When InYGa in P-62m, no. 189 is calculated with r²SCAN+rVV10, the electronic DOS in a window of about ±0.2 eV centered on the Fermi energy is 0.600 states/eV per atom.
We ran DFT-PBEsol on ε-Ti2N in P42/mnm (+1.2% biaxial strain in the (100) plane) and found that its electronic DOS in a window of about ±0.2 eV centered on the Fermi energy is 0.487 states/eV per atom, its ΔE vs. the undeformed cell is 3.890 meV per atom and its mean in-plane stress σ_∥ (positive = tensile) is 4.317 GPa.